First-principles data

Q: What does r²SCAN give for Na2TlInF6 [R3]?
A: The in-plane electron effective mass m*_ab is 0.81 mₑ and the electron effective mass along c is 0.88 mₑ.

Q: What does r²SCAN give for Li4CuTaO6 [C2]?
A: The electron effective mass along [010] is 9.7 mₑ and the effective mass m_n* for electrons 2° away from the a axis is 11 mₑ.

Q: What does r²SCAN+U give for double perovskite Ca2CrMoO6?
A: The electron effective mass along [010] is 0.96 mₑ, the electron mass parallel to the a-axis is 1.3 mₑ and the conduction-band effective mass normal to the (001) plane is 11 mₑ.

Q: What does r²SCAN+rVV10 give for PdPBr3 [C2/m]?
A: The electron effective mass along [010] is 1.7 mₑ, the m_e* at 10° from the ab-plane normal is 1.9 mₑ and the effective mass m_n* for electrons 10° away from the a axis is 14 mₑ.

Q: What does r²SCAN give for CoAsS [Pca21]?
A: The electron effective mass along [010] is 2.2 mₑ, the electron mass parallel to the a-axis is 2.5 mₑ and the electron effective mass along c is 2.8 mₑ.

Q: What does r²SCAN+U give for RbRa2Fe2F9 [P1]?
A: The electron effective mass along a direction 7° from [1−10] is 8.9 mₑ, the electron effective mass along a direction 10° from [110] is 12 mₑ and the m_e* at 12° from the ab-plane normal is 17 mₑ.

Q: What does r²SCAN+rVV10 give for C13H9Fe2NO6S [P-1]?
A: The m_e* at 8° from b is 5.4 mₑ and the conduction-band effective mass 26° off the bc-plane normal is 17 mₑ.

Q: What does r²SCAN give for ZnVTeO6 [C2/c]?
A: The electron mass parallel to the a-axis is 1.1 mₑ, the electron effective mass along [010] is 7.3 mₑ and the conduction-band effective mass normal to the (001) plane is 43 mₑ.

Task: estimate the r²SCAN result for RaCN2 [R-3m].
Answer: in-plane electron effective mass m*_ab 0.55 mₑ and electron effective mass along c 0.50 mₑ

Task: estimate the r²SCAN+rVV10 result for RbK2OBr [P4/mmm].
Answer: in-plane electron effective mass m*_ab 0.40 mₑ and electron effective mass along c 0.37 mₑ

Task: estimate the r²SCAN result for orthorhombic perovskite strontium plumbate.
Answer: electron mass parallel to the a-axis 0.48 mₑ, electron effective mass along [010] 0.61 mₑ and electron effective mass along c 0.77 mₑ

Task: estimate the r²SCAN+rVV10 result for C8HCsN4O2 [P-1].
Answer: electron effective mass along a direction 22° from [1−10] 8.0 mₑ and electron effective mass along a direction 4° from [110] 22 mₑ

Task: estimate the r²SCAN+rVV10 result for FrTaBr6 [C2/c].
Answer: m_e* at 3° from the ab-plane normal 2.3 mₑ, electron effective mass along [010] 2.6 mₑ and effective mass m_n* for electrons 3° away from the a axis 3.0 mₑ

Q: What does r²SCAN+rVV10 give for C16H10CdN4O4S2 [P-1]?
A: The effective mass of electrons (13° from the normal to the a–c plane) is 7.6 mₑ and the effective mass m_n* for electrons 11° away from the a axis is 21 mₑ.

Task: estimate the r²SCAN result for Ca2ZnHfS5 [Cmc21].
Answer: electron mass parallel to the a-axis 0.21 mₑ, electron effective mass along c 1.3 mₑ and electron effective mass along [010] 4.8 mₑ

Task: estimate the r²SCAN result for silicon dioxide [I4/mmm].
Answer: in-plane electron effective mass m*_ab 0.65 mₑ and electron effective mass along c 0.60 mₑ
Experiment gives SiO2 (amorphous) an electron mass of 0.5 m_e (film, tunnelling effective mass, thermally grown thin oxide, Fowler-Nordheim tunnelling).